According to r2SCAN shifted to the HSE06 gap, RbAg(HF₂)₂ in I222, #23 has a real part of the refractive index for E ∥ a at 589 nm of 1.48, a RI at 589 nm (along b) of 1.47 and an index of refraction for c-polarized light (589 nm) of 1.46. At the r2SCAN+rVV10 level, Tl₂SmP₂S₇ in C2/c, #15 shows a density of states effective mass for electrons of 1.9 m₀, an effective DOS Nc (T = 300 K) of 6.4e+19 per cm³, an energy difference between the first and second conduction bands of 0.00 eV, an effective mass of holes of 1.4 m₀, a valence-band density-of-states effective mass of 2.5 m₀ and a hole effective density of states (Nv) at 300 K of 9.8e+19 per cm³. According to DFT (r2SCAN), PtRuO₄ in I4₁md, #109 has a CBM effective mass of 0.94 m₀. At the r2SCAN+rVV10 shifted to the HSE06 gap level, VO(S2O7)(SO4) in P-1 shows a refractive index extrapolated to infinite wavelength of 2.49, an electronic contribution to the dielectric constant of 6.21, an index of refraction n for 589 nm light of 1.83, a long-wavelength Δn of 1.392, a birefringence Δn at 589 nm of 0.655 and an energy at which direct absorption first reaches 1 per micrometre of 0.83 eV. At the DFT (r2SCAN) level, CaCu4Zn in F-43m shows an average Bader charge of Ca of 1.32 e, an average Bader charge of Cu of -0.32 e and an average Bader charge of Zn of -0.02 e. At the DFT (r2SCAN) level, Zr₁₂RhIn₃ in P4/mmm, #123 shows an In 5p PDOS per atom integrated over occupied states of 2.5 and a barycentre of the filled part of the In 5p band referenced to the Fermi energy of -2.29 eV. According to r2SCAN+rVV10, Cs2BeSe2 in Cmmm has an enthalpy of formation of -1.18 eV atom⁻¹. At the DFT (r2SCAN) level, NbPS in Immm, #71 shows a Nb 4d PDOS per atom integrated over occupied states of 4.1, a P 3p PDOS per atom integrated over occupied states of 3.5, a barycentre of the filled part of the P 3p band referenced to the Fermi energy of -4.74 eV, a S 3p PDOS per atom integrated over occupied states of 4.5 and a barycentre of the filled part of the S 3p band referenced to the Fermi energy of -4.36 eV. According to r2SCAN+rVV10, KYGeS3 in P21/m has a hull distance of 62 meV per atom, a cohesive energy Ec of 4.62 eV atom⁻¹ and a ρ_calc of 3.12 g/cm³. At the r2SCAN+U level, Ba₂CoRhO₆ in I4/mmm, #139 shows a net magnetic moment μ of 0.60 μ_B/atom. According to hybrid DFT (HSE06), LaRhAs₂ in Cmcm, #63 has a theoretical Eg of 0.00 eV. According to DFT (r2SCAN), Ca2YSnO in P4/mmm has an elastic tensor component C11 of 123 GPa, an elastic tensor component C12 of 35.4 GPa, an elastic tensor component C13 of 42.8 GPa, an elastic tensor component C33 of 145 GPa, an elastic tensor component C44 of 54.2 GPa and an elastic tensor component C66 of 49.2 GPa.